Formula, Space group, Case, Method, Remark, ⁷⁵As isotropic hfcc [MHz], ⁷⁵As dipolar hyperfine coupling A_dip (A∥ = A_iso + 2A_dip) [MHz]
gallium arsenide, -, "antisite gallium on the arsenic sublattice neighboring a tellurium substitutional on arsenic, charge 0, spin 1/2, about Cs symmetry, nucleus: As with 4 Ga at 2.43 to 2.49 Å, 3.96 Å from the atom with the most spin, mean of 2 alike", DD-PBE0 on HSE06 geometries, the isotropic part lacks core polarization, 26.6, 10.2
wurtzite GaN, P63mc, "As on N's site next to interstitial H, charge 0, spin 1/2, about Cs symmetry, nucleus: As with 4 Ga at 2.27 to 2.30 Å, part of the defect, 3.21 Å from the atom with the most spin", DD-PBE0 on HSE06 geometries, this charge is never the stable one; the isotropic part lacks core polarization, 8.33, 0.41
rutile germanium dioxide, P42/mnm, "arsenic substitutional on germanium neighboring an arsenic substitutional on germanium, charge +1, spin 1/2, about C2v symmetry, nucleus: As with 6 O at 1.81 to 1.87 Å, part of the defect, 2.95 Å from the atom with the most spin", HSE06 hybrid DFT, this charge is never the stable one; the isotropic part lacks core polarization; in a test radical the isotropic part was over 25% off the all-electron value, 370, 0.59